Calculated properties

Compound; Symmetry; Case; Theory; Remark; Isotropic HFCC of ²⁹Si [MHz]; ²⁹Si anisotropic hyperfine parameter b (with A∥ = a + 2b) [MHz]
diamond cubic silicon; Fd-3m; interstitial H atom complexed with a substitutional Pd atom (H(i)–Pd(Si)), charge 0, spin 1/2, about C1 symmetry, nucleus: Si with 3 Si at 2.33 to 2.37 Å, 1 Pd at 2.41 Å and 1 H at 2.57 Å, with the most spin; HSE06; the isotropic part lacks core polarization; -153; -30.0